Si dangling bond (backed by two Si and one O) with P in place of the Si near the interface of SiO2 on Si0.75Ge0.25(001) strained to Si, 0.8 Å into the Si0.75Ge0.25 from interface 2 by HISS (remark: one site in one model; shallow levels aren't counted) -> stable charge state q for EF anywhere in the Si₀.₇₅Ge₀.₂₅ band gap 0.00 e